Computed values

Crystal, Space group, Theory, Remark, Energy of mixing from CdS and CdSe in the P42/mnm structure [meV/atom]
ordered CdSe0.5S0.5, "Cmmm, no. 65", hybrid DFT (HSE06), doubtful: it includes the strain energy of another functional's geometry, 3.112
Cd4SeS3, Amm2, Stillinger-Weber (force field), -, 3.412